Simulation summary

bare Cu(111) vs. methylated amorphous SiO2 standing in for SiOCH, σ(Si-CH3) = 2.8 nm⁻², σ(OH) = 1.4 nm⁻², initial uptake of bis(ethylcyclopentadienyl)ruthenium after the inhibitor hexanethiol (100 Pa; a full layer wherever it stays), precursor at 10 Pa; transition-state theory on rev-vdW-DF2//r2SCAN+rVV10 (no better than guessing on published processes) (remark: this method missed its lab check on sticking probabilities; first steps on ideal surfaces, not a film's selectivity; one patch of a glass that a learned potential made; the limits are for a further step that takes 1 s or no time; the slab may have a lower form; this approach missed its lab check on selectivity; uptake on Cu(111) is rough; uptake on SiOCH may be too high); lower limit of log_10[R_uptake(Cu(111))/R_uptake(SiOCH)] at 150 °C: -51.6; upper estimate of log10 of the uptake rate on Cu(111) relative to SiOCH at 150 °C: -48.6